1. Cd2Hg4Zn6Te3Se9 [Fmm2]: MACE-MPA-0 (machine-learned potential) transverse sound velocity v_t of the polycrystalline aggregate 1.661 km/s, Θ_D (elastic) 181.6 K
2. PdAu5InSb [Amm2]: MACE-MPA-0 (machine-learned potential) transverse sound velocity v_t of the polycrystalline aggregate 0.889 km/s, Θ_D (elastic) 113.0 K